Computed values

Q: What does PBE0-D3(BJ) on r2SCAN+rVV10 geometries give for the reaction Si-H + H2O → Si-OH + H2 of one molecule with one Si-H bond in hydrogenated amorphous silicon carbide (SiC:H) with 42% H (modelled as Si40C44H60) (at one 1.49 Å bond picked for a low product, with the attacked Si bonded to 1 H and 3 C, and the leaving H to 1 Si) (remark: the glass is a bond-switching model)?
A: The calculated gap of the cell at Γ (before the molecule comes) is 4.32 eV, the calculated gap of the cell at Γ (with the molecule beside it, before it reacts) is 4.32 eV, the calculated gap of the cell at Γ (at the transition state) is 4.28 eV and the calculated gap of the cell at Γ (in the product) is 4.33 eV.

Q: What does PBE0-D3(BJ) on r2SCAN+rVV10 geometries give for the reaction Si-O + HF → Si-F + H-O of one molecule with one Si-O bond in porous OSG (SiCOH) with CH3/Si = 2/3 (Si₂₇C₁₈O₄₅H₅₄ cell) (a single 1.62 Å bond, picked for its low TS energy, between the attacked Si (bound to 3 O, 1 C) and the leaving O (bound to 2 Si, bond angle 136°)) (remark: the glass is a bond-switching model)?
A: The calculated gap of the cell at Γ (before the molecule comes) is 7.70 eV, the calculated gap of the cell at Γ (with the molecule beside it, before it reacts) is 7.78 eV and the calculated gap of the cell at Γ (in the product) is 7.51 eV.

Task: estimate the PBE0-D3(BJ) on r2SCAN+rVV10 geometries result for the reaction Si-C + H2O → Si-OH + H-C of one molecule with one Si-C bond in silicon oxycarbide (amorphous, 9 at% C, 0 at% H, model formula Si₄₂C₁₀O₆₄) (scission of one typical 1.89 Å bond, first shell of attacked Si: 2 O + 2 C, of departing C: 4 Si, Si–C–Si angles involving this bond 84°, 103° and 112°) (remark: the glass is a bond-switching model).
Answer: calculated gap of the cell at Γ (before the molecule comes) 6.84 eV, calculated gap of the cell at Γ (with the molecule beside it, before it reacts) 6.84 eV, calculated gap of the cell at Γ (at the transition state) 6.08 eV and calculated gap of the cell at Γ (in the product) 6.78 eV

Q: What does PBE0-D3(BJ) on r2SCAN+rVV10 geometries give for the reaction Si-O + H2O → Si-OH + H-O of one molecule with one Si-O bond in SiO₂ in non-crystalline form (breaking one 1.61 Å bond, chosen for its low saddle-point energy, between an attacked Si with 4 O ligands and a leaving O linking 2 Si at an angle of 132°) (remark: a learned potential made the glass; a higher saddle may lie on the way)?
A: The calculated gap of the cell at Γ (at the transition state) is 8.07 eV.

Task: estimate the PBE0-D3(BJ) on r2SCAN+rVV10 geometries result for the reaction Si-H + H2O → Si-OH + H2 of one molecule with one Si-H bond in amorphous SiCN:H dielectric whose H atomic fraction is 39% (represented by Si₃₆N₂₂C₂₈H₅₄) (for a representative 1.5 Å bond between the Si under attack (bound to 1 H, 1 N, 2 C) and the leaving-group H (bound to 1 Si)) (remark: the glass is a bond-switching model).
Answer: calculated gap of the cell at Γ (before the molecule comes) 5.49 eV, calculated gap of the cell at Γ (with the molecule beside it, before it reacts) 5.50 eV, calculated gap of the cell at Γ (at the transition state) 5.52 eV and calculated gap of the cell at Γ (in the product) 5.52 eV